First-principles data

crystal  symmetry  system  theory  remark  result
In6P3As2Sb  #156  biaxially strained by -1.5% in the (0001) plane  GFN1-xTB (tight binding)  -  volume 27.7 Å^3/atom
GeSi3  R3m  -  LDA  -  volume 20.1 Å^3/atom
Sn3C2Ge  #156  at 2 gigapascals  r2SCAN+rVV10  -  calculated E_gap 0.00 eV
Mg7La  #123  biaxially strained by -1% in the (001) plane  PBEsol  -  volume 24.4 Å^3/atom
In2AlP2As  #156  at 3 gigapascals  HSE06@PBE  -  calculated E_gap 1.56 eV
ZrNbRu2Si2  Pm  -  LDA  -  electronic DOS in a window of about ±0.4 eV centered on the Fermi energy 0.629 states/eV per atom
TiCo2Al2  #107  -  PBE  -  calculated E_gap 0.00 eV
Mg2AsBr  #160  at 2 gigapascals  vdW-DF-cx  without LO-TO splitting  maximum zone-center phonon frequency (no LO-TO splitting) 343 cm⁻¹